Computed values

Q: What does PBEsol give for Cd5Mg2S7 (space group R3m, rhombohedral)?
A: The calculated minimum direct band gap is 1.329 eV.

Q: What does PBE give for Fe13Ge3 (space group Pm-3m, cubic) (remark: doubtful: it includes the strain energy of another functional's geometry)?
A: The enthalpy of formation is 0.0 eV atom⁻¹.

Q: What does PET-OMat-S (machine-learned potential) give for MnCoN (space group Pnma) (remark: without LO-TO splitting)?
A: The top zone-centre optical mode is 453 cm^-1.

Q: What does PBE give for SrPbF4 (space group R-3m, rhombohedral)?
A: The θ_D from elastic constants is 270.2 K.